DFT results

* LiAgF2 in Cm, No. 8: PET-MAD-S 1.6 (machine-learned potential) K0 65 GPa
* Zr3Sc in Pm-3m, No. 221, +2.25% shear strain between [110] and [001]: PBE mean nearest-neighbor separation 3.178 Å, minimum distance from Sc to its nearest neighbors 3.178 Å, d_max from Sc to its first coordination shell 3.229 Å
* Fe2Co3Ni3 in P4mm, No. 99: EAM (force field) lowest zone-center optical phonon frequency (negative if imaginary) 147.1 cm-1
* beta-GaS in P63/mmc, +4.5% biaxial strain in the (0001) plane, other dimensions held: PBE+D3(BJ) mean nearest-neighbor separation 2.392 Å, minimum distance from Ga to its nearest neighbors 2.392 Å, d_max from Ga to its first coordination shell 2.461 Å
* ZrTiSe4, 2D sheet, -1% biaxial strain in its plane: PBEsol mean nearest-neighbor separation 2.569 Å, vertical distance between the top and bottom atoms 3.215 Å, minimum distance from Ti to its nearest neighbors 2.553 Å, d_max from Ti to its first coordination shell 2.554 Å
* zirconium disulphide, 2D sheet: LDA ionization energy 6.49 eV
* tungsten(IV) telluride in R3m, No. 160: rVV10 formation energy from the elements 0.03 eV per atom [measured: WTe2 (Pmn21): formation enthalpy = -38 kJ/mol (single crystal, 298.15 K, fluorine combustion calorimetry)]
* Hf3ZrCN3 in Pmm2, No. 25: LDA (remark: doubtful: it includes the strain energy of another functional's geometry) formation energy from the elements -1.92 eV per atom
* AuNi2 in I4/mmm, No. 139, spins alternating (100) planes: PBEsol net magnetic moment μ 0.00 Bohr magnetons per atom
* Li2AgCl3 in C2/m, No. 12: BLYP computed band gap Eg 3.08 eV
* SnTaSeTe3 in P3m1, No. 156: rev-vdW-DF2 volume per atom 28.1 Å3/atom
* molybdenum(IV) telluride, 2D sheet: PBEsol (remark: without LO-TO splitting) highest phonon wavenumber at q = 0 (without LO–TO splitting) 294 cm-1
* spinel MgRh2O4 in Fd-3m: HSE06@PBE computed minimum vertical band gap 2.932 eV
* As2Te2Se in R3m, No. 160: mBJ (remark: doubtful) computed band gap Eg 0.15 eV [measured: As2Te2Se (amorphous): optical gap = 1.2 eV (absorption gap extrapolated to 0 K)]
* Pb2HfSnO6 in P4/mmm, at 4 GPa: PBEsol unit-cell parameter a 4.073 Å, lattice parameter c 8.076 Å, theoretical density 10.01 g/cm³, mean nearest-neighbor separation 2.191 Å, minimum distance from Hf to its nearest neighbors 2.031 Å, d_max from Hf to its first coordination shell 2.036 Å
* CoNi2Si6 in Immm, No. 71, +2% uniaxial strain along [010]: r2SCAN d_max from Co to its first coordination shell 2.306 Å, average lateral strain -0.741 %
* CuCd4As3 in P-6m2, No. 187, at 6 GPa: SCAN DOS within ~0.2 eV of EF 0.312 states/eV per atom
* AlGa5Se6, 2D sheet, +0.75% biaxial strain in its plane: HSE06@PBE computed minimum vertical band gap 2.629 eV
* Mg2SnGeO6 in R3, No. 146, +0.5% biaxial strain in the (0001) plane: rigid-ion Morse (force field) volume per atom 10.7 Å3/atom
* Li2SbNbO6 in R-3, No. 148: HSEsol computed minimum vertical band gap 4.629 eV
* Ca2HgH6 in I4/mmm: r2SCAN volume per atom 11.4 Å3/atom
* beta-HGaO2 in Pmn21, No. 31: r2SCAN unit-cell parameter a 2.958 Å, b-axis lattice constant 4.346 Å, lattice parameter c 4.905 Å, theoretical density 5.411 g/cm³, mean nearest-neighbor separation 1.381 Å, minimum distance from Ga to its nearest neighbors 1.932 Å [measured: HGaO2 (orthorhombic, Pnma): density = 5.23 g/cm³ (298 K)]
* Ga4PAsSb2 in I-4, No. 82: r2SCAN reciprocal of the direction-averaged inverse hole effective mass 0.144 m₀
* CrPd2NiB2 in C222: PBE computed k-mesh bandgap (can be wider than the actual bandgap, values under 0.1 eV given as 0) 0.00 eV